{"compound": "Pt2B (platinum boride)", "space_group": "No. 225", "method": "LDA", "heat of formation [eV per atom]": -0.21}
{"compound": "Cd2AlBiO6 (cadmium aluminum bismuth oxide)", "space_group": "No. 146", "system": "on the lattice of Mg2AlBiO6", "method": "PBEsol", "remark": "doubtful", "static dielectric constant": 17.9}
{"compound": "IrRhPt10 intermetallic", "space_group": "No. 12", "system": "+3% biaxial strain in the (001) plane", "method": "HSE06", "V/N [Å³/atom]": 15.1}
{"compound": "Ga7PAs5Sb", "space_group": "No. 160", "method": "r²SCANh+SOC", "calculated minimum direct energy gap [eV]": 0.361}
{"compound": "Li3Ga intermetallic", "space_group": "No. 225", "system": "-1.2% biaxial strain in the (110) plane", "method": "HSE06", "calculated band gap [eV]": 0.00}
{"compound": "Al3P2As", "space_group": "No. 119", "system": "+1% biaxial strain in the (001) plane", "method": "r2SCAN", "energy difference ΔE with respect to the unstrained lattice [meV atom⁻¹]": 1.729, "mean in-plane stress (negative in compression) [GPa]": 1.294}
{"compound": "Bi3Sb2Te", "space_group": "No. 164", "method": "PET-OMat-S (machine-learned potential)", "remark": "doubtful: it relaxed to a cell whose proportions differ from the given one's by over 8%", "elastic constant C44 [GPa]": 31.93, "polycrystalline Poisson's ratio ν (Hill average)": 0.345, "longitudinal acoustic velocity (polycrystalline average) [km/s]": 2.878, "vt (polycrystal) [km/s]": 1.401, "θD^el [K]": 146.3}
{"compound": "Pb6S5Se", "space_group": "No. 12", "method": "PBEsol", "lattice parameter a [Å]": 7.269, "b lattice parameter [Å]": 12.60, "length of lattice vector c [Å]": 7.271, "D_calc [g/cm3]": 7.843, "average nearest-neighbor distance ⟨dNN⟩ [Å]": 2.944, "lattice angle β of the conventional cell [°]": 109.5}